With r²SCAN, we obtain for pyroxene-type BiGaO₃ (+2.4% axial strain along [001] at fixed cross-section) a direction-averaged optical dielectric constant of 4.722 and a static refractive index n(0) averaged over directions of 2.173. Calculations on AgCu₂AuSn₂ in #107 (+1.8% [110]/[001] shear strain) with GGA-PBEsol (remark: without LO-TO splitting) yield a highest optical phonon frequency at Γ of 186 cm^-1. With revM11, we obtain for Ag₂ZnSiS₂Te₂ in #5 a theoretical electronic band gap of 6.1 eV. Calculations on Ag3InAl6 in P-3m1 with GGA-PBEsol yield a frequency of the lowest Γ-point optical mode (negative values denote imaginary frequencies) of -30.02 cm^-1. Calculations on Hf₃TiBi₂P₂ in #156 with GGA-PBEsol yield an elastic modulus C33 of 193.0 GPa, an elastic modulus C44 of 109.0 GPa, a Poisson's ratio (Hill) of 0.263, a speed of sound (longitudinal, polycrystalline) of 4.371 km s⁻¹, a polycrystalline shear wave velocity of 2.480 km s⁻¹ and a Debye temperature from elastic constants of 301.9 K. Calculations on Cd₃HgS₂Se₂ in #160 (under biaxial strain of +3% in the (101̄0) plane, other dimensions fixed) with Stillinger-Weber (force field) yield an energy relative to the unstrained structure of 19.78 meV per atom and an average of the two in-plane principal stresses (tension taken as positive) of 3.806 GPa. With LDA, we obtain for Ti₆W₃Ni₂Pd in #71 a theoretical electronic band gap of 0.0 eV. Calculations on Cs₂SrF₄ in #139 (under biaxial strain of +1% in the (001) plane, other dimensions fixed) with PBEsol+D3(BJ) yield a theoretical smallest valence-to-conduction band gap at the same k-point of 5.876 eV.